Computed values

W substituting for Ga together with added H near the amorphous SiO2/amorphous InGaZnO4 interface (structural model 2), 2.5 Å into the amorphous InGaZnO4 from interface 1 by HSE06 hybrid DFT (remark: one site in one model; includes a wider rearrangement of the stack; the passivant doesn't stay bonded at the defect; an unsure charge correction; its depth differs with its charge; not checked against measurements) => E_bind (> 0 if bound) relative to interstitial H 5.0 Å into amorphous InGaZnO4, EF at VBM (a-InGaZnO4) 0.72 eV, H binding energy relative to interstitial H 5.0 Å into a-InGaZnO4, positive if bound, EF at the CBM of a-InGaZnO4 0.72 eV